Calculated properties

Co7Ti (Fm-3m), (001) biaxial strain, ε = -2.25% by vdW-DF2 → density of states within about 0.2 eV of the Fermi level 1.407 states/eV per atom, spin polarisation near the Fermi level -23.39 %, largest spin moment on one atom 1.205 μB
B19 PtV (Pmma) by r²SCAN → energy of formation -0.6 eV per atom
AlY3N (Pm-3m) by r²SCAN → volume 22 Å³ per atom
Sc2Ba2O5 (P4/mmm), at p = 6 GPa by HLE16 → mean electron mass 0.90 electron masses